- tetragonal La$_2$Pd$_4$Ge$_3$Bi (P$\bar{4}$m2, #115): DFT (r2SCAN) partial DOS of La 5d states at E$_F$ per eV and La atom 0.79, partial DOS of La 4f states at E$_F$ per eV and La atom 0.11, partial DOS of Pd 4d states at E$_F$ per eV and Pd atom 0.32, partial DOS of Ge 4s states at E$_F$ per eV and Ge atom 0.054, partial DOS of Ge 4p states at E$_F$ per eV and Ge atom 0.58, partial DOS of Bi 6s states at E$_F$ per eV and Bi atom 0.063
- Hf5Co4Pd (P4/mmm): DFT (r2SCAN) partial DOS of Hf 5d states at E$_F$ per eV and Hf atom 0.69, partial DOS of Co 3d states at E$_F$ per eV and Co atom 0.20, partial DOS of Pd 4d states at E$_F$ per eV and Pd atom 0.32
- hexagonal ordered Ba$_{0.5}$Sr$_{0.5}$Au$_2$ (P6/mmm, #191): DFT (r2SCAN) partial DOS of Ba 5d states at E$_F$ per eV and Ba atom 0.38, partial DOS of Sr 4d states at E$_F$ per eV and Sr atom 0.30, partial DOS of Au 5d states at E$_F$ per eV and Au atom 0.042
- orthorhombic La$_3$ON$_2$ (Immm, #71): DFT (r2SCAN) partial DOS of La 5d states at E$_F$ per eV and La atom 0.37, partial DOS of La 4f states at E$_F$ per eV and La atom 0.056, partial DOS of O 2p states at E$_F$ per eV and O atom 0.025, partial DOS of N 2p states at E$_F$ per eV and N atom 0.048
- trigonal Bi$_2$ZnMgBa (P3m1, #156): r2SCAN+rVV10 partial DOS of Ba 5d states at E$_F$ per eV and Ba atom 0.001, partial DOS of Zn 3d states at E$_F$ per eV and Zn atom 0.00, partial DOS of Bi 6s states at E$_F$ per eV and Bi atom 0.00, partial DOS of Bi 6p states at E$_F$ per eV and Bi atom 0.012
- tetragonal Pt$_9$TaHf$_2$ (P4/mmm, #123): DFT (r2SCAN) partial DOS of Hf 5d states at E$_F$ per eV and Hf atom 0.40, partial DOS of Ta 5d states at E$_F$ per eV and Ta atom 2.30, partial DOS of Pt 5d states at E$_F$ per eV and Pt atom 0.22
- hexagonal SnGdLi (P6$_3$mc, #186): DFT (r2SCAN) partial DOS of Gd 5d states at E$_F$ per eV and Gd atom 0.27, partial DOS of Gd 4f states at E$_F$ per eV and Gd atom 0.011, partial DOS of Sn 5s states at E$_F$ per eV and Sn atom 0.002, partial DOS of Sn 5p states at E$_F$ per eV and Sn atom 0.090
- tetragonal GaIr$_3$Sc$_4$ (P4/mmm, #123): DFT (r2SCAN) partial DOS of Sc 3d states at E$_F$ per eV and Sc atom 0.31, partial DOS of Ir 5d states at E$_F$ per eV and Ir atom 0.37, partial DOS of Ga 4s states at E$_F$ per eV and Ga atom 0.058, partial DOS of Ga 4p states at E$_F$ per eV and Ga atom 0.25
- monoclinic Pd$_3$BaSb$_2$ (C2/m, #12): DFT (r2SCAN) partial DOS of Ba 5d states at E$_F$ per eV and Ba atom 0.39, partial DOS of Pd 4d states at E$_F$ per eV and Pd atom 0.31, partial DOS of Sb 5s states at E$_F$ per eV and Sb atom 0.031, partial DOS of Sb 5p states at E$_F$ per eV and Sb atom 0.52
- orthorhombic ZnIrRhSc (Pmmm, #47): DFT (r2SCAN) partial DOS of Sc 3d states at E$_F$ per eV and Sc atom 0.23, partial DOS of Rh 4d states at E$_F$ per eV and Rh atom 0.45, partial DOS of Ir 5d states at E$_F$ per eV and Ir atom 0.36, partial DOS of Zn 3d states at E$_F$ per eV and Zn atom 0.014
- tetragonal Cr$_4$Mo$_5$ (I4/mmm, #139): DFT (r2SCAN) partial DOS of Mo 4d states at E$_F$ per eV and Mo atom 0.27, partial DOS of Cr 3d states at E$_F$ per eV and Cr atom 0.25
- orthorhombic Pd$_4$Mg$_4$La$_3$ (Immm, #71): DFT (r2SCAN) partial DOS of La 5d states at E$_F$ per eV and La atom 1.04, partial DOS of La 4f states at E$_F$ per eV and La atom 0.10, partial DOS of Pd 4d states at E$_F$ per eV and Pd atom 0.11
- monoclinic AuCu$_5$Pd$_{12}$ (C2/m, #12): DFT (r2SCAN) partial DOS of Pd 4d states at E$_F$ per eV and Pd atom 1.30, partial DOS of Cu 3d states at E$_F$ per eV and Cu atom 0.40, partial DOS of Au 5d states at E$_F$ per eV and Au atom 0.53
- hexagonal Ga$_3$Ni$_2$La (P6/mmm, #191): DFT (r2SCAN) partial DOS of La 5d states at E$_F$ per eV and La atom 0.61, partial DOS of La 4f states at E$_F$ per eV and La atom 0.082, partial DOS of Ni 3d states at E$_F$ per eV and Ni atom 0.63, partial DOS of Ga 4s states at E$_F$ per eV and Ga atom 0.024, partial DOS of Ga 4p states at E$_F$ per eV and Ga atom 0.36
- CaY8 (I4/mmm): DFT (r2SCAN) partial DOS of Ca 3d states at E$_F$ per eV and Ca atom 0.49, partial DOS of Y 4d states at E$_F$ per eV and Y atom 0.90
- D03-ordered triiron aluminide: DFT (r2SCAN) partial DOS of Fe 3d states at E$_F$ per eV and Fe atom 1.29, partial DOS of Al 3p states at E$_F$ per eV and Al atom 0.29